Simulation summary

Q: What does hybrid DFT (HSE06) give for a nearest-neighbor H_i–O_i pair in orthorhombic HfO2 (Pca21) (charge 0, spin 1/2, about C1 symmetry, nucleus: Hf with 7 O at 2.09 to 2.21 Å, 3.6 Å from the atom with the most spin) (remark: this charge is never the stable one; the electron may be partly the host's own; the isotropic part lacks core polarization)?
A: The ¹⁷⁷Hf A-tensor eigenvalue of smallest magnitude is -9.60 MHz, the intermediate-magnitude principal value of the ¹⁷⁷Hf hyperfine tensor is -11.6 MHz and the ¹⁷⁷Hf HFC principal value A_ii (greatest in magnitude) is -12.2 MHz.